First-principles data

Calculations on Ti2CoN2 (I4/mmm) with HSE06 (remark: doubtful) yield a maximum local spin moment of 1.123 μ_B.
With PBEsol, we obtain for tetragonal Hf₃RuRh₂ (#123) a mean atomic volume of 16.7 Å3/atom.
Calculations on tetragonal K₂CuAuI₆ (#139) with vdW-DF-C09 yield a mean atomic volume of 36.4 Å3/atom.
Calculations on RuCoSi (P4/nmm) with PBEsol+SOC yield an electronic DOS in a window of about ±0.2 eV centered on the Fermi energy of 1.271 states/eV per atom, a maximum local spin moment of 0.272 μ_B and a maximum on-site orbital magnetic moment (absolute value) of 0.014 μ_B.